DFT results

| Formula | Space group | Theory | Volume per atom [A^3/atom] |
|---|---|---|---|
| ZrMg2Ga | I4/mmm | HSEsol | 20 |